Computed values

formula & symmetry & case & functional & remark & result \\
\hline
Zn$_{4}$O(AsO$_{4}$)$_{2}$ & P2$_{1}$/c, #14 & $\mathrm{N_{O}}$ defect, 4e (0.28, 0.18, 0.15) & HSE & - & transition level ε(0/+1) measured from the VBM 0.82 eV; transition level ε(0/+1) measured down from the CBM 2.98 eV; transition level ε(−1/0) measured from the VBM 1.33 eV; transition level ε(−1/0) measured down from the CBM 2.47 eV \\
Zn$_{2}$Si$_{2}$SbAs$_{3}$ & C2, #5 & $\mathrm{Li_{Zn}}$ defect & HSE & - & transition level ε(−1/0) measured from the VBM 0.02 eV; transition level ε(−1/0) measured down from the CBM 1.36 eV \\
MgHgSn$_{2}$As$_{4}$ & I-4, #82 & $\mathrm{O_{As}}$ defect & HSE & - & transition level ε(0/+1) measured from the VBM 0.46 eV; transition level ε(0/+1) measured down from the CBM 0.00 eV \\
K$_{2}$LiInAs$_{2}$ & Cmce, #64 & $\mathrm{v_{In}}$ defect & HSE & - & transition level ε(+2/+3) measured from the VBM 0.08 eV; transition level ε(+2/+3) measured down from the CBM 1.34 eV; transition level ε(+1/+2) measured from the VBM 0.28 eV; transition level ε(+1/+2) measured down from the CBM 1.14 eV \\
Zn$_{2}$SnSiN$_{4}$ & Pmn2$_{1}$, #31 & $\mathrm{P_{Si}}$ defect & r2SCAN with HSE06 band edges & - & transition level ε(0/+1) measured from the VBM 2.52 eV; transition level ε(0/+1) measured down from the CBM 0.03 eV \\
tetragonal SiS2 & I-42d & S vacancy & r2SCAN with HSE06 band edges & - & transition level ε(0/+2) measured from the VBM 1.17 eV; transition level ε(0/+2) measured down from the CBM 3.04 eV; transition level ε(−1/0) measured from the VBM 3.37 eV; transition level ε(−1/0) measured down from the CBM 0.83 eV; transition level ε(−2/−1) measured from the VBM 3.75 eV; transition level ε(−2/−1) measured down from the CBM 0.46 eV \\
AgIn$_{3}$P$_{2}$Te$_{2}$ & P-4m2, #115 & $\mathrm{Ag_{In}}$ defect, Wyckoff 1d, x = 0, y = 0, z = 0.5 & HSE & further charges may be stable & transition level ε(−1/0) measured from the VBM 0.05 eV; transition level ε(−1/0) measured down from the CBM 0.68 eV; transition level ε(−2/−1) measured from the VBM 0.20 eV; transition level ε(−2/−1) measured down from the CBM 0.52 eV \\
BaSrAg$_{2}$Te$_{2}$F$_{2}$ & P4mm, #99 & $\mathrm{Li_{Sr}}$ defect & DD-RSH-CAM & - & transition level ε(−1/0) measured from the VBM 0.07 eV; transition level ε(−1/0) measured down from the CBM 2.80 eV \\